Formula; Case; Functional; Remark; Shortest bond length Ru-Ru [Å]; Longest bond length Ru-Ru [Å]; Bond length Ru-N (to the adsorbate) [Å]
clean Ru(0001); "surface Ru atom (bonded to 9 Ru, and to N of the adsorbate; 0.1 Å above the adsorbate-free surface's top heavy atom; one of 4 alike) beside intact adsorbed Mo(NtBu)2(NMe2)2, surface coverage 0.63 nm⁻²"; r²SCAN+rVV10; partly dissociated, with a bond stretched by over 18%; 2.57; 2.80; 2.21